Simulation summary

| compound | system | method | remark | result |
|---|---|---|---|---|
| amorphous InZnO_x (In/Zn = 1/3) | Zn atom (bonded to 4 O at 1.92 to 2.13 Å), defect-free, quenched sample 1 | HSE06 on r2SCAN geometries | such values missed their lab check; a learned potential made the glass; the sign means little, as η is near 1 | ⁶⁷Zn quadrupole coupling C_Q (eQV_zz/h) 34.3 MHz |
| amorphous InGaZnO4 | Zn atom (with a share of the trapped electrons; neighbours O at 1.97, 2.04 and 2.05 Å; nearest metal Ga at 2.50 Å; 4.31 Å from the defect) at interstitial H (charge -1; as a hydroxyl; nearest metals Ga at 2.2 Å, Zn at 2.3 Å, Ga at 2.7 Å, Ga at 2.7 Å and In at 3.0 Å) | HSE06 on r2SCAN geometries | such values missed their lab check; a learned potential made the glass; metals trap two of the electrons, and in HSE06 such forms are almost never as stable as charge +1 | ⁶⁷Zn quadrupole coupling C_Q (eQV_zz/h) -19.6 MHz; EFG asymmetry parameter η 0.40 |
| amorphous 1:1:2 indium-gallium-zinc oxide | Zn atom (bonded to 5 O; 3.01 Å from the defect) at interstitial H (charge -1; as H on metal; nearest metals Zn at 1.7 Å, Zn at 1.7 Å, Zn at 2.7 Å, In at 2.9 Å and Zn at 3.0 Å) | DFT (r2SCAN) | such values missed their lab check; a learned potential made the glass; usually not the lowest form at this charge | ⁶⁷Zn quadrupole coupling C_Q (eQV_zz/h) 10.2 MHz; EFG asymmetry parameter η 0.81 |
| amorphous 1:1:4 indium-gallium-zinc oxide | Zn atom (bonded to 4 O at 1.92 to 2.05 Å), defect-free, quenched sample 3 | LAK on r2SCAN geometries | such values missed their lab check; a learned potential made the glass | ⁶⁷Zn quadrupole coupling C_Q (eQV_zz/h) 16.0 MHz |
| amorphous 1:3:6 indium-gallium-zinc oxide | Zn atom (bonded to 3 O at 1.84 to 1.92 Å), defect-free, quenched sample 3 | r2SCAN with semicore states | such values missed their lab check; a learned potential made the glass | ⁶⁷Zn quadrupole coupling C_Q (eQV_zz/h) 58.8 MHz |
| amorphous In-Ga-Zn oxide (In:Ga:Zn = 5:1:3) | Zn atom (bonded to 4 O; 2.80 Å from the defect) at interstitial H (charge -1; as H on metal; nearest metals In at 1.8 Å, Ga at 2.0 Å, Ga at 2.6 Å, Zn at 2.8 Å and In at 3.4 Å) | HSE06 on r2SCAN geometries | such values missed their lab check; a learned potential made the glass; usually not the lowest form at this charge | ⁶⁷Zn quadrupole coupling C_Q (eQV_zz/h) 33.1 MHz |
| amorphous 3:1:1 indium-gallium-zinc oxide | Zn atom (bonded to 4 O; 2.77 Å from the defect) at an O vacancy (charge 0; the missing O was bonded to 1 In and 3 Zn; nearest metals In at 1.2 Å, Zn at 2.0 Å, Zn at 2.4 Å, Zn at 2.8 Å and Zn at 3.3 Å) | DFT (r2SCAN) | such values missed their lab check; a learned potential made the glass | ⁶⁷Zn quadrupole coupling C_Q (eQV_zz/h) 26.6 MHz; EFG asymmetry parameter η 0.17 |
| amorphous InZnO_x (In/Zn = 1/2) | Zn atom (bonded to 4 O; 3.92 Å from the defect) at an O vacancy holding two H (charge 0; as two H on metals; the missing O was bonded to 4 In; nearest metals In at 2.3 Å, In at 2.6 Å, In at 2.6 Å, In at 2.8 Å and Zn at 3.0 Å) | HSE06 on r2SCAN geometries | such values missed their lab check; a learned potential made the glass; the sign means little, as η is near 1 | ⁶⁷Zn quadrupole coupling C_Q (eQV_zz/h) 15.9 MHz |
| amorphous 2:1:1 indium-gallium-zinc oxide | Zn atom (with a share of the trapped electrons; neighbours O at 1.93, 2.01 and 2.22 Å; nearest metal Ga at 2.37 Å; 4.56 Å from the defect) at an O vacancy holding one H (charge -1; as H on metal; the missing O was bonded to 3 In and 1 Ga; nearest metals In at 1.8 Å, In at 2.4 Å, Ga at 2.6 Å, In at 3.5 Å and In at 3.6 Å) | HSE06 on r2SCAN geometries | such values missed their lab check; a learned potential made the glass; it may ionize in a larger cell; metals trap two of the electrons, and in HSE06 such forms are almost never as stable as charge +1; includes a lasting rearrangement of the glass; the sign means little, as η is near 1 | ⁶⁷Zn quadrupole coupling C_Q (eQV_zz/h) 27.8 MHz; EFG asymmetry parameter η 0.97 |
| amorphous In-Zn oxide (In:Zn = 2:1) | Zn atom (bonded to 4 O; 3.20 Å from the defect) at interstitial H (charge +1; as a hydroxyl; nearest metals Zn at 2.4 Å, In at 2.7 Å, In at 2.7 Å, Zn at 2.8 Å and In at 2.9 Å) | DFT (r2SCAN) | such values missed their lab check; a learned potential made the glass; includes a lasting rearrangement of the glass | ⁶⁷Zn quadrupole coupling C_Q (eQV_zz/h) 24.7 MHz; EFG asymmetry parameter η 0.68 |
| amorphous 2:1:2 indium-gallium-zinc oxide | Zn atom (bonded to 5 O; 3.81 Å from the defect) at an O vacancy (charge +2; the missing O was bonded to 2 In and 2 Zn; nearest metals In at 2.4 Å, Zn at 2.7 Å, In at 2.8 Å, Zn at 3.2 Å and In at 3.6 Å) | HSE06 on r2SCAN geometries | such values missed their lab check; a learned potential made the glass; includes a lasting rearrangement of the glass | ⁶⁷Zn quadrupole coupling C_Q (eQV_zz/h) -18.8 MHz |
| amorphous In-Zn oxide (In:Zn = 1:5) | Zn atom (bonded to 4 O; 3.13 Å from the defect) at interstitial H (charge -1; as H on metal; nearest metals Zn at 1.7 Å, Zn at 1.9 Å, Zn at 2.3 Å, Zn at 2.6 Å and Zn at 3.1 Å) | HSE06 on r2SCAN geometries | such values missed their lab check; a learned potential made the glass; usually not the lowest form at this charge | ⁶⁷Zn quadrupole coupling C_Q (eQV_zz/h) 27.8 MHz |